Q: What does r2SCAN-D4//ωB97X-D3(BJ) give for the dissociation of gaseous AsCl into As and Cl atoms (remark: not checked against measurements)?
A: The 0 K bond dissociation energy is 3.29 eV.

Task: estimate the CCSD(T)//ωB97X-D3(BJ) result for the gas-phase dissociation PO(OH) → PO + OH (remark: not checked against measurements).
Answer: 0 K bond dissociation energy 4.72 eV

Task: estimate the PBE0-D3(BJ)//ωB97X-D3(BJ) result for the gas-phase dissociation HfF4(OMe2) → HfF3(OMe2) + F (remark: not checked against measurements).
Answer: 0 K bond dissociation energy 6.85 eV

Q: What does B2GP-PLYP-D3(BJ)//ωB97X-D3(BJ) give for the gas-phase dissociation GaCl2(Me-amd) → GaCl2 + Me-amd (Me-amd: N,N'-dimethylacetamidinato) (remark: not checked against measurements)?
A: The 0 K bond dissociation energy is 4.34 eV.